Computed values

formula & case & method & remark & result \\
\hline
noncentrosymmetric orthorhombic Pca2₁ polymorph of HfO$_2$ & (101) film at 0% biaxial strain, uniform polarization reversal with oxygen crossing the cation planes, through Pbcm & r2SCAN+rVV10 & - & saddle-point volume per cation site 32.58 Å^3; calculated electronic band gap (at the transition state) 4.90 eV \\
Si(100)-(2×1) with 0.5 ML OH and 0.5 ML H (one of each on every dimer, OH all on one side of the row) & band of the antisymmetric C-H stretch of CH3 bonded to C (6 modes per cell) at the reacting site after the step O-H* + Hf(NEtMe)4 → O-Hf(NEtMe)3* + HNEtMe, 1.2 nm² cell & r2SCAN+rVV10 & the product may have lower forms & harmonic freq. (intensity-weighted avg.) 3092 cm^-1; anharmonic wavenumber estimated from a Morse potential 2962 cm^-1; ω$_{harm}$ (D in place of H) 2290 cm^-1 \\
amorphous oxide with a metal composition of In:Ga:Zn = 4:1:1 & In atom (bonded to 6 O; 2.57 Å from the defect) at interstitial H (charge +1; as a hydroxyl; nearest metals Ga at 2.4 Å, In at 2.6 Å, In at 2.6 Å, In at 2.9 Å and Ga at 3.2 Å) & r²SCAN & not checked against measurements; a learned potential made the glass; without the cell's charged background, about 0.2 eV higher per unit of positive charge; with the core hole its sign may differ & In 1s binding energy shift without final-state effects, relative to the In average in the defect-free film -0.05 eV; In 1s binding energy shift in the initial-state approximation, relative to the same atom without the defect 0.11 eV \\
an isolated pair of neutral Ga and Bi atoms & lowest electronic state found, relative to the separate atoms & scalar-relativistic LDA & not checked against measurements & interaction energy at a separation of 0.8 Å 564.3 eV; interaction energy at a separation of 0.9 Å 344.3 eV; interaction energy at a separation of 1 Å 211.2 eV \\